Computed values

| Formula | Space group | Case | Functional | Result |
|---|---|---|---|---|
| Cd6S2Se3Te | P31m | (10-10) surface, 12.9 Å film | HSE12s | computed minimum vertical band gap 2.298 eV |
| Cr3GaC | Cmcm | - | PBEsol | polycrystalline transverse sound velocity 3.809 km/s; Debye temperature from elastic wave velocities 569.9 K |